Simulation summary

With DFT (r2SCAN), we obtain for V6CoAl [Pm-3, #200] a reflectance (450 nm) of 64 %, a reflectance (550 nm) of 65 %, a reflectance (633 nm) of 67 % and a reflectance (650 nm) of 67 %.
With DFT (r2SCAN), we obtain for Ta2InB [P63/mmc] a reflectance (450 nm) of 44 %, a reflectance (550 nm) of 44 %, a reflectance (633 nm) of 47 % and a reflectance (650 nm) of 47 %.
With DFT (r2SCAN), we obtain for Y4MgRu2Zn [R-3m, #166] a reflectance (450 nm) of 45 %, a reflectance (550 nm) of 49 %, a reflectance (633 nm) of 43 % and a reflectance (650 nm) of 44 %.
With DFT (r2SCAN), we obtain for Ir3AuZn4 [I4/mmm] a reflectance (450 nm) of 54 %, a reflectance (550 nm) of 55 %, a reflectance (633 nm) of 57 % and a reflectance (650 nm) of 58 %.
Calculations on PdPtAuB [R3m, #160] with DFT (r2SCAN) yield a reflectance (450 nm) of 47 %, a reflectance (550 nm) of 51 %, a reflectance (633 nm) of 58 % and a reflectance (650 nm) of 60 %.
With DFT (r2SCAN), we obtain for Sc3Cu2Ga7 [R-3m] a reflectance (450 nm) of 59 %, a reflectance (550 nm) of 58 %, a reflectance (633 nm) of 60 % and a reflectance (650 nm) of 60 %.
With DFT (r2SCAN), we obtain for BaCa4Pd5 [P4/mmm, #123] a reflectance (450 nm) of 46 %, a reflectance (550 nm) of 64 %, a reflectance (633 nm) of 68 % and a reflectance (650 nm) of 69 %.
With DFT (r2SCAN), we obtain for TiRhSi [P21/m] a reflectance (450 nm) of 53 %, a reflectance (550 nm) of 57 %, a reflectance (633 nm) of 57 % and a reflectance (650 nm) of 57 %.
Calculations on TaNb2Ru5 [Pbam, #55] with DFT (r2SCAN) yield a reflectance (450 nm) of 61 %, a reflectance (550 nm) of 59 %, a reflectance (633 nm) of 57 % and a reflectance (650 nm) of 57 %.
Calculations on Pd3Pb2As [Cmc21, #36] with DFT (r2SCAN) yield a reflectance (450 nm) of 55 %, a reflectance (550 nm) of 58 %, a reflectance (633 nm) of 61 % and a reflectance (650 nm) of 62 %.
Calculations on Ca4PtCu3 [Pmm2, #25] with DFT (r2SCAN) yield a reflectance (450 nm) of 49 %, a reflectance (550 nm) of 58 %, a reflectance (633 nm) of 57 % and a reflectance (650 nm) of 56 %.
Calculations on Ti3Si2 [P4/mbm, #127] with DFT (r2SCAN) yield a reflectance (450 nm) of 47 %, a reflectance (550 nm) of 47 %, a reflectance (633 nm) of 50 % and a reflectance (650 nm) of 50 %.